Computed values

We ran HSE06 hybrid DFT on the fluorine–niobium complex (F_O–Nb_Hf) in baddeleyite-type hafnium(IV) oxide (charge -1, spin 1/2, on the O site with 3 Hf at a mean 2.08 Å, about C1 symmetry, nucleus: Hf with 7 O at 2.04 to 2.29 Å, 3.31 Å from the atom with the most spin) (remark: hardly checked against measurements for such a metal; this charge is never the stable one; the isotropic part lacks core polarization) and found that its ¹⁷⁷Hf Fermi contact hyperfine interaction is 7.55 MHz and its ¹⁷⁷Hf anisotropic hyperfine parameter b (A∥ = a + 2b) is 0.39 MHz.